Calculated properties

At the PBEsol on HSE06 geometries level, an O vacancy (charge 0; 0.7 Å into the amorphous SiO2 from the interface at the C face (000-1) of 4H-SiC; nearest its centre are Si at 1.2 Å, C at 1.2 Å and O at 2.1 Å) in a stack of SiO₂/4H-SiC structure with polar interfaces (remark: atoms' shifts narrowly missed their lab check; one small model of the interface) shows an initial-state C 1s binding-energy shift caused by the defect (one atom 3.2 Å from the defect's centre, the lower in value of 2 sorts there) of -0.20 eV, an initial-state C 1s binding-energy shift caused by the defect (one atom 3.2 Å from the defect's centre, the higher in value of 2 sorts there) of 0.05 eV and an initial-state O 1s binding-energy shift caused by the defect (one atom 3.3 Å from the defect's centre) of -0.06 eV.